First-principles data

* ZB InP, C_P-C_P pair, net charge +2 e: r2SCAN (remark: such values missed their lab check, which had only other elements; one k-point can split like atoms by about 0.3 eV) In 3d binding energy shift relative to defect-free bulk in the initial-state approximation (single atom 4.6 Å from the defect centre) 0.80 eV, P 2p ΔBE (initial state, defective minus perfect crystal, 2-atom average at 5.1 Å from the defect center) 0.49 eV, P 2p binding energy shift relative to defect-free bulk in the initial-state approximation (single atom 5.8 Å from the defect centre) 0.34 eV